Calculated properties

SiC (F-43m), 30° Shockley partial, Burgers vector 1/6⟨112⟩, line along ⟨110⟩, glide plane (111), core structure: glide set, with its core atoms paired along the line, dipole array with cores 15 Å apart by r2SCAN (remark: not checked against measurements) => shortest Si–C bond in the Si dislocation core 1.84 angstrom, maximum Si–C bond length at the Si core 2.00 angstrom, Si-Si bond length at the Si core 2.37 angstrom